TASK on r2SCAN+rVV10 geometries predicts that an Al(001) top electrode / P4mm BaTiO3(001) / SrO-terminated SrRuO3(001) bottom electrode stack under short-circuit conditions (17-cation-plane film with TiO2 terminations, cubic-perovskite SrRuO3 and fcc Al matched to the film in-plane lattice, sharp interfaces, single domain, P pointing toward the bottom interface after spontaneously switching from the opposite state) (remark: the same calculation in HSE06 missed its lab check; an electrode reconstructed; carriers spilled into the film in r2SCAN+rVV10, so barriers and fields reflect a pinned band edge, not the interface) has an electron injection barrier at the electrode from which the polarization points away of -0.32 eV, a Φn (P pointing toward the interface) of 0.15 eV, a hole Schottky barrier height with polarization pointing away from the interface of 2.94 eV and a hole Schottky barrier height with polarization pointing toward the interface of 2.48 eV.